The (001) surface of BaBeSiO2F4 [P21/m] was studied in r2SCAN meta-GGA, where its surface energy σ equals 0.04 J m-2. Within r2SCAN meta-GGA, the (10-12) surface plane of Pd3Y5 [P6_3/mcm] is found to have a surface energy σ of 0.98 J m-2. The (110) surface plane of Ni3Sc [Pmc2_1] was studied in r2SCAN meta-GGA, where its surface energy σ equals 1.98 J m-2. The (101) surface plane of BaCoGa6 [P4/mmm] was studied in r2SCAN meta-GGA, where its surface energy σ equals 0.92 J m-2. The (101) surface plane of Ge2Ni4Sc [P4_2/mnm] (without spin polarization) was studied in r2SCAN meta-GGA, where its surface energy σ equals 1.85 J m-2. The (201) surface of GdNi4Al [Cmmm] was studied in r2SCAN meta-GGA, where its surface energy σ equals 1.95 J m-2. Within r2SCAN meta-GGA, the (11-1) surface plane of CdRb2S4Sn [C2/c] is found to have a surface energy σ of 0.30 J m-2. The (110) surface plane of BaO [F-43m] was studied in r2SCAN meta-GGA, where its surface energy σ equals 0.53 J m-2. The (10-11) surface plane of N9Sb [R-3] was studied in r2SCAN+rVV10, where its surface energy σ equals 0.18 J m-2. Within r2SCAN meta-GGA, the (33-2) surface plane of N18Na8Ta9 [C2/m] is found to have a surface energy σ of 0.95 J m-2. Within r2SCAN meta-GGA, the (01-15) surface plane of rhombohedral B13C2 is found to have a surface energy σ of 2.75 J m-2. The (011) surface of VMo2Si6 [Immm] was studied in r2SCAN meta-GGA, where its surface energy σ equals 2.35 J m-2.